First-principles data

According to DFT-PBEsol, the (001) surface of LiNiO2 (I41/amd) (4.2 Å film) has an electronic density of states near the Fermi level (within about 0.2 eV) of 0.697 states/eV per atom. According to DFT-PBE, a neutral zirconium vacancy (site 1 of 2) in HfZr3O8 (I-42m) (24-atom cell) (remark: doubtful) has an average outward relaxation of the first-neighbor shell around the defect of 0.129 Å and a maximum displacement of a host atom from its unrelaxed position of 0.185 Å. At the DFT (LDA) level, a (100) slab of VTiO4 (Cmmm) (6.5 Å film) (remark: doubtful: it includes the strain energy of another functional's geometry) shows a surface energy γ of 0.7 J/m2. At the DFT-r2SCAN level, a (0001) slab of corundum (Al2O3) (6.6 Å film) shows a conduction band minimum below the vacuum level of 1.5 eV. Measurements on Al2O3 (phase not stated) find an electron affinity of 1.92 eV. According to DFT-PBEsol, a (010) slab of orthorhombic MgSiN2 (16.2 Å film) has an ionization potential (IP) of 5.5 eV. At the DFT (LDA) level, a neutral tellurium antisite on the bismuth site in a sheet of SnBiSbTe4 (28-atom cell) (remark: doubtful: the moment doesn't fit the electron count, so bands are partly filled on this k-mesh) shows a total magnetic moment per cell of 0.539 Bohr magnetons and a largest single-site spin moment (m_max) of 0.088 Bohr magnetons. According to DFT-r2SCAN, Ba2TiMnO6 (Fm-3m) (remark: not the ground state) has a largest single-site spin moment (m_max) of 2.732 Bohr magnetons. According to PBE+D3(BJ), InGa3S4 (P3m1) has a unit cell dimension a of 3.654 Å and a c-axis lattice parameter of 15.55 Å. According to DFT-PBE, a (111) thin film of Au (about 7 Å thick) has an E_vac − E_F of 5.3 eV. According to DFT-r2SCAN, the (110) surface of WSnTe4 (Imma) (5.6 Å film) has a mean distance to the closest neighbouring atom of 2.683 Å, a distance between the top and bottom atomic planes of the slab of 3.535 Å and a shortest nearest-neighbor distance of 2.562 Å. According to DFT-PBE, In4Sb3As (P-43m) (remark: doubtful: the k-mesh, or the interpolation on it, may be too coarse) has a Voigt–Reuss–Hill shear modulus of 13.50 GPa, an E_Hill of 36.31 GPa, a ν_VRH of 0.344, a H_V (empirical estimate) of 2.039 GPa, a v_L (polycrystal) of 3.255 km/s and a transverse wave speed c_T in a polycrystalline solid of 1.586 km/s. According to PBEsol+D3, the (110) surface of SrB6 (Pm-3m) (11.8 Å film) (remark: doubtful: it includes the strain energy of another functional's geometry) has a surface energy γ of 3.3 J/m2. According to HSE06@PBE, Na2CdSnTe4 (I-42m) has a calculated direct band gap of 1.049 eV. At the BLYP level, LiGaSSe (Pmn2_1) (remark: doubtful: it includes the strain energy of another functional's geometry) shows an enthalpy of formation of -0.9 eV/atom. At the PBE+D3(BJ) level, MoReSe4 (Cm) shows an atomic volume of 20 Å^3/atom. At the DFT-PBE level, a (11-20) slab of InGa4As5 (R3m) (8.3 Å film) shows a surface energy γ of 0.5 J/m2. At the DFT-PBE level, a (110) slab of ZrPtSi (F-43m) (6.5 Å film) shows a mean distance to the closest neighbouring atom of 2.553 Å, a distance between the top and bottom atomic planes of the slab of 4.461 Å and a shortest nearest-neighbor distance of 2.471 Å. According to r2SCAN+rVV10, the (100) surface of LuOs2Si2 (I4/mmm) (8.2 Å film) has an E_vac − E_F of 4.8 eV. At the DFT-PBEsol level, Mo2SbS2 (P2_1/m) shows an enthalpy of formation of -0.6 eV/atom. At the DFT-PBEsol level, Ga substituting for C in CsCNS (Pnma) (1 in 8) shows a total magnetic moment per cell of 1 Bohr magnetons and a largest single-site spin moment (m_max) of 0.542 Bohr magnetons. According to HSE06@PBE, the (110) surface of β-Ga2O3 (C2/m) (9.0 Å film) has a calculated E_gap of 3.4 eV. In experiments on bulk Ga2O3 (monoclinic, C2/m), the band gap is 4.9 eV. At the DFT-r2SCAN level, a (11-20) slab of Al4PBi2Sb (P3m1) (10.8 Å film) shows a conduction band minimum below the vacuum level of 3.8 eV. At the DFT-PBEsol level, Al3GaAs4 (P-43m) shows a mixing enthalpy with respect to F-43m AlAs and F-43m GaAs of 2.477 meV per atom. At the PBE+D3 level, a two-dimensional (2D) nanosheet of Sb2S3 (R-3m) (1 layer) shows a calculated direct band gap of 1.070 eV. Measurements on bulk Sb2S3 (Pnma) find a smallest direct gap of 1.72 eV (single crystal, direct, optical absorption).